First-principles data

Q: What does r2SCAN meta-GGA give for B20Co40Fe40 metallic glass (remark: a learned potential made the glass)?
A: The mass density is 7.837 g cm⁻³, the average CN is 12.3, the average distance between bonded atoms is 2.444 Å and the formation energy is 0.00192 eV atom⁻¹.

Q: What does r2SCAN+rVV10 give for a-Ge10Te90 (remark: a learned potential made the glass)?
A: The mass density is 5.575 g cm⁻³, the modulus of elasticity in tension is 18.3 GPa and the formation energy is 0.107 eV atom⁻¹.

Task: estimate the r2SCAN meta-GGA result for Co59Fe27B14 metallic glass (remark: a learned potential made the glass).
Answer: mass density 8.167 g cm⁻³, average CN 12.4, average distance between bonded atoms 2.462 Å and formation energy 0.0321 eV atom⁻¹

Q: What does r2SCAN+rVV10 give for a-Bi2O3-TiO2-TeO2 (molar ratio 20.5:8.4:71.1) (remark: a learned potential made the glass)?
A: The mass density is 6.486 g cm⁻³, the modulus of elasticity in tension is 43.4 GPa, the average coordination number of the cations is 4.66, the average distance between bonded atoms is 2.111 Å and the formation energy is -1.36 eV atom⁻¹.

Q: What does r2SCAN+rVV10 give for a-HfO2-La2O3-TiO2-SiO2 (molar ratio 60.9:14.9:13.8:10.3) (remark: a learned potential made the glass)?
A: The mass density is 7.424 g cm⁻³, the modulus of elasticity in tension is 119 GPa, the average coordination number of the cations is 6.30, the average distance between bonded atoms is 2.186 Å and the formation energy is -3.65 eV atom⁻¹.

Q: What does r2SCAN+rVV10 give for a-HfO2-PbO-TiO2 (molar ratio 72:20:8) (remark: a learned potential made the glass)?
A: The mass density is 8.649 g cm⁻³, the modulus of elasticity in tension is 105 GPa, the average coordination number of the cations is 5.98, the average distance between bonded atoms is 2.153 Å and the formation energy is -3.33 eV atom⁻¹.

Task: estimate the r2SCAN+rVV10 result for a-ZnO-Ga2O3-WO3 (molar ratio 82.2:11.1:6.7) (remark: a learned potential made the glass).
Answer: mass density 5.614 g cm⁻³, modulus of elasticity in tension 83.9 GPa, average coordination number of the cations 4.30, average distance between bonded atoms 1.954 Å and formation energy -1.72 eV atom⁻¹

Q: What does r2SCAN+rVV10 give for a-Te68Si20In12 (remark: a learned potential made the glass)?
A: The mass density is 4.956 g cm⁻³, the modulus of elasticity in tension is 18.9 GPa, the average CN is 2.83, the average distance between bonded atoms is 2.674 Å and the formation energy is -0.0754 eV atom⁻¹.

Task: estimate the r2SCAN meta-GGA result for amorphous Mo78W22 (remark: a learned potential made the glass).
Answer: mass density 11.82 g cm⁻³, average CN 12.9, average distance between bonded atoms 2.888 Å and formation energy 0.361 eV atom⁻¹

Q: What does r2SCAN+rVV10 give for amorphous Si37Ge33Te30 (remark: a learned potential made the glass)?
A: The mass density is 4.459 g cm⁻³, the modulus of elasticity in tension is 50.5 GPa, the average CN is 3.40, the average distance between bonded atoms is 2.493 Å and the formation energy is 0.114 eV atom⁻¹.

Q: What does r2SCAN+rVV10 give for a-Ta2O5-TiO2-ZrO2 (molar ratio 39.9:32.2:28) (remark: a learned potential made the glass)?
A: The mass density is 6.622 g cm⁻³, the modulus of elasticity in tension is 102 GPa, the average coordination number of the cations is 5.88, the average distance between bonded atoms is 2.002 Å and the formation energy is -3.19 eV atom⁻¹.

Task: estimate the r2SCAN+rVV10 result for a-ZnO-Ga2O3-SiO2 (molar ratio 64.2:23.5:12.3) (remark: a learned potential made the glass).
Answer: mass density 5.060 g cm⁻³, modulus of elasticity in tension 94.0 GPa, average coordination number of the cations 4.30, average distance between bonded atoms 1.914 Å and formation energy -1.93 eV atom⁻¹

Task: estimate the r2SCAN+rVV10 result for a-HfO2-Ta2O5-Nb2O5 (molar ratio 75:15:10) (remark: a learned potential made the glass).
Answer: mass density 8.032 g cm⁻³, modulus of elasticity in tension 113 GPa, average coordination number of the cations 6.09, average distance between bonded atoms 2.055 Å and formation energy -3.39 eV atom⁻¹

Task: estimate the r2SCAN+rVV10 result for a-Ta2O5-HfO2 (molar ratio 44.9:55.1) (remark: a learned potential made the glass).
Answer: mass density 8.111 g cm⁻³, modulus of elasticity in tension 105 GPa, average coordination number of the cations 5.91, average distance between bonded atoms 2.020 Å and formation energy -3.25 eV atom⁻¹

Q: What does r2SCAN meta-GGA give for Ta76Si24 metallic glass (remark: a learned potential made the glass)?
A: The mass density is 13.91 g cm⁻³, the average CN is 12.3, the average distance between bonded atoms is 2.911 Å and the formation energy is -0.181 eV atom⁻¹.

Task: estimate the r2SCAN+rVV10 result for a-ZnO-In2O3-Al2O3 (molar ratio 77.3:13.5:9.2) (remark: a learned potential made the glass).
Answer: mass density 5.468 g cm⁻³, modulus of elasticity in tension 99.9 GPa, average coordination number of the cations 4.48, average distance between bonded atoms 2.003 Å and formation energy -1.87 eV atom⁻¹

Q: What does r2SCAN+rVV10 give for a-In2O3-SnO2 (34.7 mol% SnO2, balance In2O3) (remark: a learned potential made the glass)?
A: The mass density is 6.768 g cm⁻³, the modulus of elasticity in tension is 104 GPa, the average coordination number of the cations is 5.67, the average distance between bonded atoms is 2.137 Å and the formation energy is -1.77 eV atom⁻¹.

Task: estimate the r2SCAN meta-GGA result for Co57Fe31B12 metallic glass (remark: a learned potential made the glass).
Answer: mass density 8.163 g cm⁻³, average CN 12.5, average distance between bonded atoms 2.475 Å and formation energy 0.0365 eV atom⁻¹

Q: What does r2SCAN+rVV10 give for a-Si0.52La0.35Al0.13O0.94N0.55 (remark: a learned potential made the glass)?
A: The mass density is 4.330 g cm⁻³, the modulus of elasticity in tension is 102 GPa, the average coordination number of the cations is 5.01, the average distance between bonded atoms is 2.110 Å and the formation energy is -2.57 eV atom⁻¹.

Task: estimate the r2SCAN+rVV10 result for a-ZnO-Ga2O3 (molar ratio 83:17) (remark: a learned potential made the glass).
Answer: mass density 5.377 g cm⁻³, modulus of elasticity in tension 89.8 GPa, average coordination number of the cations 4.18, average distance between bonded atoms 1.952 Å and formation energy -1.69 eV atom⁻¹

Q: What does r2SCAN+rVV10 give for a-S85Ge15 (remark: a learned potential made the glass)?
A: The mass density is 2.319 g cm⁻³, the modulus of elasticity in tension is 10.5 GPa, the average CN is 2.30, the average distance between bonded atoms is 2.154 Å and the formation energy is -0.0786 eV atom⁻¹.

Task: estimate the r2SCAN meta-GGA result for Co74P17B9 metallic glass (remark: a learned potential made the glass).
Answer: mass density 7.955 g cm⁻³, average CN 11.7, average distance between bonded atoms 2.430 Å and formation energy -0.0968 eV atom⁻¹

Q: What does r2SCAN+rVV10 give for amorphous SiO2-doped GeO2 (8 mol% SiO2) (remark: a learned potential made the glass)?
A: The mass density is 3.425 g cm⁻³, the modulus of elasticity in tension is 46.6 GPa, the average coordination number of the cations is 4.03, the average distance between bonded atoms is 1.740 Å and the formation energy is -1.81 eV atom⁻¹.

Task: estimate the r2SCAN+rVV10 result for a-Hf0.57Al0.43O0.71N0.71 (remark: a learned potential made the glass).
Answer: mass density 7.477 g cm⁻³, modulus of elasticity in tension 161 GPa, average coordination number of the cations 5.07, average distance between bonded atoms 2.027 Å and formation energy -2.48 eV atom⁻¹

Q: What does r2SCAN+rVV10 give for a-Si0.63Sr0.21Y0.09Zr0.07O1.33N0.27 (remark: a learned potential made the glass)?
A: The mass density is 3.473 g cm⁻³, the modulus of elasticity in tension is 82.4 GPa, the average coordination number of the cations is 5.00, the average distance between bonded atoms is 2.075 Å and the formation energy is -2.86 eV atom⁻¹.

Task: estimate the a learned potential result for a-Ge40Se38.3Si17S4.7.
Answer: mass density 4.026 g cm⁻³, atomic number density ρ0 36.98 atoms/nm³ and mean coordination number (MCN) 3.133

Q: What does r2SCAN meta-GGA give for Zr57Ir26Ta17 metallic glass (remark: a learned potential made the glass)?
A: The mass density is 10.97 g cm⁻³, the average CN is 12.4, the average distance between bonded atoms is 3.063 Å and the formation energy is -0.415 eV atom⁻¹.

Q: What does r2SCAN+rVV10 give for a-Te53Sb39Ge8 (remark: a learned potential made the glass)?
A: The mass density is 5.831 g cm⁻³, the modulus of elasticity in tension is 23.5 GPa, the average CN is 2.73, the average distance between bonded atoms is 2.860 Å and the formation energy is 0.0193 eV atom⁻¹.

Q: What does r2SCAN+rVV10 give for a-HfO2-TiO2-La2O3 (molar ratio 67:23.1:9.9) (remark: a learned potential made the glass)?
A: The mass density is 7.665 g cm⁻³, the modulus of elasticity in tension is 127 GPa, the average coordination number of the cations is 6.31, the average distance between bonded atoms is 2.156 Å and the formation energy is -3.67 eV atom⁻¹.

Task: estimate the r2SCAN+rVV10 result for a-La2O3-Nb2O5 (molar ratio 58:42) (remark: a learned potential made the glass).
Answer: mass density 5.676 g cm⁻³, modulus of elasticity in tension 72.6 GPa, average coordination number of the cations 6.65, average distance between bonded atoms 2.317 Å and formation energy -3.42 eV atom⁻¹

Task: estimate the r2SCAN+rVV10 result for amorphous Hf10Te90 oxide (remark: a learned potential made the glass).
Answer: mass density 5.851 g cm⁻³, modulus of elasticity in tension 49.5 GPa, average coordination number of the cations 4.17, average distance between bonded atoms 1.975 Å and formation energy -1.36 eV atom⁻¹

Q: What does r2SCAN+rVV10 give for a-Te72Ga15Ge13 (remark: a learned potential made the glass)?
A: The mass density is 5.447 g cm⁻³, the modulus of elasticity in tension is 23.8 GPa, the average CN is 2.78, the average distance between bonded atoms is 2.689 Å and the formation energy is -0.0703 eV atom⁻¹.